Calculations on Ag5IF4 (C2/m) with DFT-r2SCAN yield a zz component of the I electric-field-gradient tensor in its principal axis system of -24.9 ×10²¹ V/m², a (V_xx − V_yy)/V_zz at the I site of 0.42, an unsigned quadrupole coupling constant (QCC) of I of 415 MHz and a highest nuclear quadrupole resonance frequency of iodine of 121 MHz.
Calculations on GdCu3(OH)6Cl3 (P-3m1, #164) with r2SCAN+U yield a zz component of the Gd electric-field-gradient tensor in its principal axis system of 16.1 ×10²¹ V/m², a (V_xx − V_yy)/V_zz at the Gd site of 0.01, an unsigned quadrupole coupling constant (QCC) of Gd of 493 MHz, a highest nuclear quadrupole resonance frequency of gadolinium of 246 MHz, a zz component of the Cu electric-field-gradient tensor in its principal axis system of -14.9 ×10²¹ V/m² and a (V_xx − V_yy)/V_zz at the Cu site of 0.01.
Calculations on TlLaW2O8 (C2/m, #12) with DFT-r2SCAN yield a zz component of the Tl electric-field-gradient tensor in its principal axis system of -9.16 ×10²¹ V/m², a (V_xx − V_yy)/V_zz at the Tl site of 0.39, a zz component of the La electric-field-gradient tensor in its principal axis system of 6.08 ×10²¹ V/m², a (V_xx − V_yy)/V_zz at the La site of 0.93, an unsigned quadrupole coupling constant (QCC) of La of 30.3 MHz and a highest nuclear quadrupole resonance frequency of lanthanum of 5.89 MHz.
Calculations on La8CuAg2 (C2/m, #12) with DFT-r2SCAN yield a zz component of the Cu electric-field-gradient tensor in its principal axis system of -0.59 ×10²¹ V/m², a (V_xx − V_yy)/V_zz at the Cu site of 0.31, an unsigned quadrupole coupling constant (QCC) of Cu of 3.13 MHz, a highest nuclear quadrupole resonance frequency of copper of 1.59 MHz, a zz component of the Ag electric-field-gradient tensor in its principal axis system of 8.87 ×10²¹ V/m² and a (V_xx − V_yy)/V_zz at the Ag site of 0.39.